With r2SCAN on HSE06 geometries, we obtain for a Zr_Al-V_Al pair in wurtzite AlN in No. 186 (charge -1, spin 1/2, about C1 symmetry, nucleus: Al with 4 N at 1.87 to 1.89 Å, 1.87 Å from the atom with the most spin) a site spin magnetisation (Voronoi-cell integration) of -0.001 electrons. Calculations on Sc_Si in 4H-SiC (4H polytype, charge 0, spin 1/2, on the quasi-cubic site of Si, about Cs symmetry, nucleus: Si with 4 C at 1.86 to 1.89 Å, 4.5 Å from the atom with the most spin, mean of 2 alike) with HSE06 hybrid DFT yield a site spin magnetisation (Voronoi-cell integration) of 0.009 electrons, a site-projected net spin of p character (PAW sphere) of 0.006 electrons and a d-orbital spin population in the atom's PAW sphere of 0.003 electrons. Calculations on a Ba_Hf-Sn_Hf pair in monoclinic HfO2 (charge -1, spin 1/2, about C1 symmetry, nucleus: Hf with 7 O at 2.02 to 2.32 Å, 2.11 Å from the atom with the most spin) with PBEsol on HSE06 geometries yield a site spin magnetisation (Voronoi-cell integration) of 0.002 electrons. With PBEsol on HSE06 geometries, we obtain for Mn_Si in sinoite (Si2N2O) (charge -1, spin 2, about C1 symmetry, nucleus: Si with 1 O at 1.64 Å and 3 N at 1.68 to 1.74 Å, 3.0 Å from the atom with the most spin) a site spin magnetisation (Voronoi-cell integration) of 0.015 electrons. With PBEsol on HSE06 geometries, we obtain for Cr_La in hexagonal La2O3 (charge -2, spin 5/2, about C1 symmetry, nucleus: La with 7 O at 2.39 to 2.76 Å, 5.4 Å from the atom with the most spin) (remark: this charge is never the stable one; the ground state is unsure) a site spin magnetisation (Voronoi-cell integration) of 0.006 electrons. Calculations on a N_P-H_i pair in ZB InP (charge 0, spin 1/2, about C3v symmetry, nucleus: In with 1 H at 2.32 Å and 3 P at 2.55 Å, with the most spin) with DD-PBE0 on HSE06 geometries yield a site spin magnetisation (Voronoi-cell integration) of 0.241 electrons. Calculations on Cd on Ga's site next to Sn on Ga's site in wurtzite GaN in P63mc (charge +1, spin 1/2, about Cs symmetry, nucleus: Sn with 4 N at 2.02 to 2.05 Å, part of the defect, 5.2 Å from the atom with the most spin) with PBEsol on HSE06 geometries yield a site spin magnetisation (Voronoi-cell integration) of 0.001 electrons. With HSE06 hybrid DFT, we obtain for Ni_C in diamond (C) (charge +1, spin 1/2, about C2v symmetry, nucleus: Ni with 4 C at 1.75 to 1.78 Å, part of the defect and with the most spin) a site spin magnetisation (Voronoi-cell integration) of 0.293 electrons, a net s-electron spin within the atom's projector augmented-wave sphere of 0.002 electrons, a site-projected net spin of p character (PAW sphere) of 0.094 electrons and a d-orbital spin population in the atom's PAW sphere of 0.180 electrons. Calculations on interstitial Mn in diamond-cubic Ge in Fd-3m (at the measured lattice, charge +1, spin 2, about C3v symmetry, nucleus: Mn with 10 Ge at 2.46 to 2.89 Å, part of the defect and with the most spin) with DD-PBE0 on HSE06 geometries yield a site spin magnetisation (Voronoi-cell integration) of 3.680 electrons. With PBEsol on HSE06 geometries, we obtain for an Al_Si-F_O pair in hafnon (HfSiO4) (charge +1, spin 1/2, about C1 symmetry, nucleus: Hf with 8 O at 2.05 to 2.29 Å, 2.2 Å from the atom with the most spin) a site spin magnetisation (Voronoi-cell integration) of -0.007 electrons. Calculations on a C_Si-Hf_Si pair in alpha-quartz SiO2 (charge +1, spin 1/2, about C1 symmetry, nucleus: Si with 4 O at 1.60 to 1.62 Å, 3.38 Å from the atom with the most spin) with HSE06 hybrid DFT yield a site spin magnetisation (Voronoi-cell integration) of 0.000 electrons. With HSE06 hybrid DFT, we obtain for F on O's site next to Ga on Hf's site in HfZrO4 in Pc (polar orthorhombic phase, Hf and Zr in alternate (001) planes, charge -1, spin 1/2, on the O site with 2 Hf and 1 Zr at a mean 2.11 Å, about C1 symmetry, nucleus: F with 1 Hf at 2.07 Å and 1 Zr at 2.20 Å, part of the defect, 2.54 Å from the atom with the most spin) (remark: this charge is never the stable one) a site spin magnetisation (Voronoi-cell integration) of 0.039 electrons, a net s-electron spin within the atom's projector augmented-wave sphere of 0.003 electrons and a site-projected net spin of p character (PAW sphere) of 0.011 electrons.